Calculated properties

Within r2SCAN+D3(BJ), CaGaH5 (P21) (under biaxial strain of +3% in the (001) plane) is found to have an energy relative to the unstrained cell of 4.643 meV/atom and a mean in-plane stress, positive in tension of 2.301 GPa. Sc5YO9 (P3m1) was studied in evGW0@r2SCAN, where its theoretical band gap equals 5.68 eV. Within CAM-B3LYP, In2Ga6Se7S (P3m1) (under biaxial strain of +1% in the (0001) plane) is found to have a theoretical band gap of 3.71 eV. CaAgMgSi2 (I-4m2) was studied in mBEEF, where its density of states within about 0.2 eV of the Fermi level equals 0.186 states/eV per atom. MgCdZn3S5 (R3m) was studied in DFT-r2SCAN, where its mean electron effective mass equals 0.21 electron masses. LaCeY6Ag4 (I4/mmm) was studied in PBEsol+SOC, where its theoretical band gap equals 0.00 eV. Within PET-MAD-S 1.6 (machine-learned potential), Sr2PtPd3 (R-3m) (+1.6% biaxial (10-10) strain at constant perpendicular cell length) is found to have an energy relative to the unstrained cell of 6.414 meV/atom and a mean in-plane stress, positive in tension of 3.108 GPa. Within DFT-r2SCAN, SrIrNiZn (R3m) is found to have a resistivity from phonons at 300 K (in the basal plane) of 16.26 μΩ cm, a resistivity from phonons at 300 K (along c) of 52.60 μΩ cm, an electron-phonon coupling constant λ of 0.259 and an electrons' mean free path at 300 K of 10.20 nm.